With r2SCAN, we obtain for the (100) Nd2PbS4 surface (I-42d, no. 122) (remark: may be polar) a surface energy per unit area of 0.76 J m-2.
With r2SCAN, we obtain for Al2Fe2SiTe2 (P-3m1, no. 164) a bulk modulus B_0 of 35 GPa.
Calculations on CuLi2Sb (P6_3/mmc, no. 194) with r2SCAN (remark: without scattering by electrons; metallic, and in good metals electrons carry most of the heat; the lattice part leaves out scattering by electrons, so may be too high) yield a lattice thermal conductivity κ_a at 300 K from r2SCAN BTE calculations of 5.44 W/m-K, a b-axis lattice thermal conductivity at 300 K from the Boltzmann transport equation with r2SCAN of 5.44 W/m-K, a lattice thermal conductivity along [001] at 300 K obtained by solving the BTE with r2SCAN force constants of 2.63 W/m-K, a Tr(κ_L)/3 of the isotopically pure material at 300 K (BTE, r2SCAN functional) of 4.55 W/m-K and a phonon thermal conductivity κ_ph in the direction where it is highest, from the Boltzmann equation with r2SCAN at 300 K of 5.44 W/m-K.
Calculations on Mg2Mn3O8 (C2/m) with HSE06 yield a computed lowest direct bandgap of 3.85 eV.
With r2SCAN, we obtain for Pb2Pd3S2 (R-3m, no. 166) a ratio of the second-largest to the largest principal plasma energy of 0.78, a solar absorptance α_s (flat surface) of 49 %, a daylight transmittance at a film thickness of 10 nm of 29 %, a plasmonic FOM (−Re ε/Im ε) at 633 nm of 0.00, a spectral reflectance at 633 nm of 48 % and a reflectivity difference ΔR between polarisations at λ = 633 nm of 6 points.
With r2SCAN, we obtain for Ca3SbBO3 (P6_3/mmc, no. 194) a phonon thermal conductivity κ_ph in the direction where it is highest, from the Boltzmann equation with r2SCAN at 300 K of 3.02 W/m-K.
With a thermal average over PBEsol's bands (fitted to HSE06's, with spin-orbit coupling), we obtain for CuBTe2 (I-42d) (carriers: holes) a HSE06 hole conductivity mass m*_cond of 0.326 m0.
Calculations on Tc2MoTa2 (Cmmm, no. 65) with phonons alone in r²SCAN, at 300 K yield a r2SCAN electron mean free path at 300 K of 33.9 nm.
With r2SCAN, we obtain for yttrium molybdate (R-3c, no. 167) (window: 120 400) a scattering efficiency S of the strongest band at Raman shifts from 120 to 400 cm⁻¹ of 44.5 10⁻⁹ per cm and steradian, a total Raman efficiency S_tot in the 120–400 cm⁻¹ window without LO lines of 183.2 10⁻⁹ per cm and steradian, a fraction of the full spectrum's integrated Raman intensity due to the strongest line from 120 to 400 cm⁻¹ of 7 % and a maximum phonon frequency ω_max at the Gamma point (no NAC) of 988 cm^-1.
With r²SCAN+rVV10, we obtain for the (011) PtTl2As4Se8 surface (P-1, no. 2) a surface energy per unit area of 0.20 J m-2.
Calculations on NbTiScB6 (R3m, no. 160) with r2SCAN yield an intrinsic resistivity at 300 K of 8.1 uOhm cm.
Calculations on the (0001) SnAs2Te4 surface (R-3m, no. 166) with r²SCAN+rVV10 yield a surface energy per unit area of 0.17 J m-2.
With derived from Boltzmann transport at a constant relaxation time (r²SCAN's bands fitted to HSE06's, with spin-orbit coupling), and from Boltzmann transport with scattering in proportion to the density of states (r²SCAN's bands fitted to HSE06's, with spin-orbit coupling), we obtain for CuBiTeSe (R3m, no. 160) (temperature: 300, bands: hse06) a S (undoped, T = 300 K, consensus of the CRTA and DOS scattering models) of -102 μV K⁻¹.
Calculations on Li3ScTiV3Co5Ge5 (Cm) with optB86b-vdW yield a net spin moment of 0.00 μ_B/atom.
Experiment gives MgGa2O4 (spinel, Fd-3m) a thermal conductivity of 16.26 W/(m K) (single crystal, 298 K). With r2SCAN, we obtain for magnesium gallate (P4_122, no. 91) (temperature: 300) a phonon thermal conductivity κ_ph in the direction where it is highest, from the Boltzmann equation with r2SCAN at 300 K of 29.65 W/m-K, a Tr(κ_L)/3 of the isotopically pure material at 300 K (BTE, r2SCAN functional) of 28.45 W/m-K, a four-phonon scattering fraction for heat-carrying modes at 300 K from the Boltzmann transport equation with r2SCAN of 2.4 %, a phonon MFP at 50% of cumulative κ_L at 300 K from the Boltzmann transport equation with r2SCAN of 248.6 nm, a lattice thermal conductivity κ_a at 300 K from r2SCAN BTE calculations of 27.33 W/m-K and a b-axis lattice thermal conductivity at 300 K from the Boltzmann transport equation with r2SCAN of 27.33 W/m-K.
Calculations on the (101) surface of MnFeNi2B3 (Pnma) with r2SCAN yield a surface energy per unit area of 2.50 J m-2.
Calculations on Rh2Tc3MoSi6 (P3, no. 143) with r2SCAN yield a net spin moment of 0.00 μ_B/atom.
Calculations on the (010) B6O7N5H11 surface (P2_1, no. 4) with r²SCAN+rVV10 (remark: may be polar) yield a surface energy per unit area of 0.33 J m-2.
Calculations on YRbTe2 (P6_3/mmc, no. 194) with r2SCAN yield a theoretical density of 4.74 g/cc, an energy relative to competing phases of -127 meV/atom and an atomization energy per atom of 4.01 eV/atom.
With HSE06, we obtain for PbGeTeSe (R3m) a computed lowest direct bandgap of 1.01 eV.
Calculations on PtPdFe2 (P4/mmm, no. 123) with PBEsol yield a phonon contribution to the resistivity at T = 300 K along the best-conducting axis of 3.32 uOhm cm, an average current spin polarisation with electron–phonon scattering alone of 83 %, an unsigned mean current spin polarisation with phonon scattering alone of 83 % and a maximum current spin polarization in any direction (electron–phonon scattering only) of 84 %.
Calculations on W3O13P2 (Pnma, no. 62) with r²SCAN+rVV10, from the Fermi surface yield an average unscreened plasma frequency of 2.19 eV.
With r²SCAN+rVV10, we obtain for CdGeTe2 (Pnma, no. 62) a computed E_gap of 0.00 eV.
Calculations on AlSi3O3N3 (Amm2, no. 38) with r2SCAN yield a net spin moment of 0.00 μ_B/atom.